Simulation summary

crystal & space group & system & functional & remark & result & observed \\
\hline
Zr2SiC & P63/mmc, no. 194 & +0.5% biaxial strain in the (0001) plane & r²SCAN & - & unit-cell edge length a 3.341 Å; lattice parameter c 13.51 Å; D_calc 5.659 g/cm³; average nearest-neighbor distance 2.450 Å; d_min(C–first shell) 2.319 Å; largest C–ligand distance in the first coordination shell 2.319 Å & - \\
LaPtGeN & P4/nmm, no. 129 & - & GGA-PBEsol & - & ΔE_f -1.01 eV atom⁻¹ & - \\
In4Bi & P-3m1, no. 164 & - & MACE-MPA-0 (machine-learned potential) & - & second-order elastic constant C44 3.29 GPa; VRH Poisson's ratio 0.444; polycrystalline P-wave velocity 2.191 km s⁻¹; isotropic aggregate V_S 0.697 km s⁻¹; elastic-constant Debye temperature T_D 77.05 K & - \\
Ga3Al5N8 & P1 & P1 order with 50% unlike pairs & LDA & - & computed min. direct gap 3.342 eV & - \\
Mg2Si & Pnma & -1.6% uniaxial strain along [001] & HSE06 & - & density of states within about 0.4 eV of the Fermi energy 0.124 states/eV per atom & - \\
NiIr2Cu3 & Pmmm, no. 47 & - & r²SCAN & - & lowest optical-branch frequency at the BZ center (negative for an imaginary mode) 74.74 cm-1 & - \\
alpha-quartz germanium oxide & - & +1.5% uniaxial strain along [1-100], other dimensions held & HSE06 & - & computed bandgap 5.50 eV & unstrained GeO2 (hexagonal, quartz type, P3121): band gap = 6.6 eV \\
NaAlSTe & I212121, no. 24 & - & r²SCAN & - & computed bandgap 3.29 eV & - \\
Ca3Mn2CoRu3Sb6 & F222, no. 22 & - & TM & doubtful & net magnetization 0.33 Bohr magnetons per atom & - \\
Co2Pt2PdMn2Ni & C2/m & - & r2SCAN+rVV10 & - & net magnetization 1.69 Bohr magnetons per atom & - \\
Ni3Cu3Ga2 & Pmmm & - & BEEF-vdW & - & ΔE_f -0.22 eV atom⁻¹ & - \\
WIr4Ag3 & I4/mmm, no. 139 & - & optB88-vdW & - & density of states within about 0.2 eV of the Fermi energy 0.975 states/eV per atom & - \\